Computed values

Calculations on the point defect Sb(Al) in cubic aluminium arsenide (charge +2, no free-carrier scattering) with PBEsol (partly with r2SCAN force constants) + T-matrix and Boltzmann transport (remark: the same calculation in r2SCAN missed its lab check on dopants that give free carriers; the defect's scattering is probably a little low; from a small supercell, whose images affect the defect strongly) yield a defect density threshold for 10% suppression of κ_ph at T = 300 K of 4.4e+18 cm⁻³ and a defect density threshold for 50% suppression of κ_ph at T = 300 K of 6.3e+19 cm⁻³.